Cu8O2SSe (F-43m); PBE+U (remark: doubtful: it includes the strain energy of another functional's geometry); energy of mixing from Cu4OS and Cu4OSe in the P-43m structure 6.715 meV/atom